Simulation summary

Compound, Space group, measured, Method, Result
defect chalcopyrite cadmium selenogallate, I4̄, density 5.32 g/cm³ (defect chalcopyrite), r²SCAN+rVV10, density 5.28 g/cm3; E_hull (compound itself excluded from the hull) -18 meV/atom; cohesive energy 3.33 eV atom⁻¹
bct elemental silicon, I4/mmm, Si (Fd-3m): density 2329 kg/m³ (293 K), DFT (r2SCAN), density 2.19 g/cm3; E_hull (compound itself excluded from the hull) 117 meV/atom
TaV2Si, Cm, -, DFT (r2SCAN), density 9.12 g/cm3; cohesive energy 5.90 eV atom⁻¹; electronic density of states at the Fermi level N(E_F) 0.76 per eV per atom
Ca₂Ni₃F₁₂, R3̄, -, PBE+U, density 3.47 g/cm3
LiMnNiSi, F4̄3m, -, DFT (r2SCAN), density 5.25 g/cm3; E_hull (compound itself excluded from the hull) 85 meV/atom; cohesive energy 3.86 eV atom⁻¹; electronic density of states at the Fermi level N(E_F) 0.24 per eV per atom
KLi₂(OH)₃, P2₁/m, -, r²SCAN+rVV10, density 2.09 g/cm3; E_hull (compound itself excluded from the hull) -30 meV/atom; cohesive energy 3.82 eV atom⁻¹
Rb2(OH)Br, P21/m, -, r²SCAN+rVV10, density 3.49 g/cm3; E_hull (compound itself excluded from the hull) 9 meV/atom; cohesive energy 3.32 eV atom⁻¹
Sr₃Bi₂Co₂O₉, Imm2, -, DFT (r2SCAN), density 6.55 g/cm3; E_hull (compound itself excluded from the hull) 84 meV/atom; cohesive energy 4.75 eV atom⁻¹; electronic density of states at the Fermi level N(E_F) 0.18 per eV per atom
CaTiO₃ (calcium titanium oxide), R3c, CaTiO3 (Pnma): density 4 g/cm³, DFT (r2SCAN), density 3.98 g/cm3; E_hull (compound itself excluded from the hull) 10 meV/atom; cohesive energy 6.50 eV atom⁻¹
Nb₃B₄, Immm, "density 7.333 g/cm³ (D7b, orthorhombic, calculated from the unit cell)", DFT (PBE), density 7.27 g/cm3; E_hull (compound itself excluded from the hull) -5 meV/atom; cohesive energy 7.36 eV atom⁻¹; electronic density of states at the Fermi level N(E_F) 0.30 per eV per atom
Sr₂MnGaO₅, Ima2, -, DFT (r2SCAN), density 5.27 g/cm3; E_hull (compound itself excluded from the hull) -2 meV/atom; cohesive energy 5.27 eV atom⁻¹
chalcopyrite zinc tin diphosphide, -, "density 4.53 g/cm³ (chalcopyrite, from lattice constants)", DFT (r2SCAN), density 4.52 g/cm3; E_hull (compound itself excluded from the hull) -26 meV/atom; cohesive energy 3.15 eV atom⁻¹
TaV₃P₄, P3̄m1, -, DFT (r2SCAN), density 6.81 g/cm3; cohesive energy 5.33 eV atom⁻¹; electronic density of states at the Fermi level N(E_F) 0.556 per eV per atom
LaRu2B6, Immm, -, DFT (r2SCAN), density 7.26 g/cm3; E_hull (compound itself excluded from the hull) 108 meV/atom; cohesive energy 6.42 eV atom⁻¹; electronic density of states at the Fermi level N(E_F) 0.33 per eV per atom
Sc₂HfFe₆, Imma, -, DFT (r2SCAN), density 7.67 g/cm3; E_hull (compound itself excluded from the hull) -2 meV/atom; cohesive energy 4.92 eV atom⁻¹; electronic density of states at the Fermi level N(E_F) 0.23 per eV per atom
K2CaH4, I4/mmm, -, DFT (r2SCAN), density 1.48 g/cm3; E_hull (compound itself excluded from the hull) 28 meV/atom
Be(OH)₂ (beryllium dihydroxide), P3₁, "Be(OH)2 (P212121): cohesive energy 517.98 kcal/mol (single crystal, atomization enthalpy at 298.15 K); Be(OH)2 (behoite (β), P212121): density 1.92 g/cm³", DFT (r2SCAN), density 2.01 g/cm3; E_hull (compound itself excluded from the hull) 29 meV/atom; cohesive energy 4.61 eV atom⁻¹
LiSrInAs₂, P3m1, -, DFT (r2SCAN), density 4.77 g/cm3; cohesive energy 3.25 eV atom⁻¹; electronic density of states at the Fermi level N(E_F) 0.003 per eV per atom
černýite (CCdTS), -, "density 4.77 g/cm³ (tetragonal, calculated from X-ray cell)", DFT (r2SCAN), density 4.76 g/cm3; E_hull (compound itself excluded from the hull) 6 meV/atom; cohesive energy 3.52 eV atom⁻¹
NaFeI₂F₂, I4₁22, -, r²SCAN+U, density 4.17 g/cm3; E_hull (compound itself excluded from the hull) 162 meV/atom
MnPd₃Be, Pm3̄m, -, DFT (r2SCAN), density 8.68 g/cm3; E_hull (compound itself excluded from the hull) 283 meV/atom; cohesive energy 4.10 eV atom⁻¹; electronic density of states at the Fermi level N(E_F) 0.06 per eV per atom
MgHg₂, Pnma, -, DFT (PBE), density 10.28 g/cm3; E_hull (compound itself excluded from the hull) 13 meV/atom; cohesive energy 0.75 eV atom⁻¹; electronic density of states at the Fermi level N(E_F) 0.37 per eV per atom
LiCuAsO₄, Imma, -, DFT (r2SCAN), density 5.00 g/cm3; E_hull (compound itself excluded from the hull) 43 meV/atom; cohesive energy 4.23 eV atom⁻¹
Zr₃Al, Pm3̄m, density 5.971 g/cm³ (X-ray density), DFT (PBE), density 5.94 g/cm3; E_hull (compound itself excluded from the hull) -31 meV/atom; cohesive energy 5.81 eV atom⁻¹; electronic density of states at the Fermi level N(E_F) 0.71 per eV per atom